Computed values

## hexagonal CaGaSi [P6₃/mmc]
r²SCAN results
solar absorptance of a flat surface: 54 %
localized surface plasmon resonance quality factor −ε1/ε2 at 555 nm: 0.00
reflectance (555 nm): 35 %
visible light transmission (VLT) at 10 nm film thickness: 42 %
555 nm reflectivity contrast between light polarizations: 19 points
median-to-maximum ratio of the plasma frequencies along the three principal axes: 1

## trigonal Li₁₃Sn₅ [P3̄m1]
r²SCAN results
solar absorptance of a flat surface: 52 %
localized surface plasmon resonance quality factor −ε1/ε2 at 800 nm: 0.00
reflectance (800 nm): 47 %
visible light transmission (VLT) at 10 nm film thickness: 44 %
800 nm reflectivity contrast between light polarizations: 13 points
median-to-maximum ratio of the plasma frequencies along the three principal axes: 1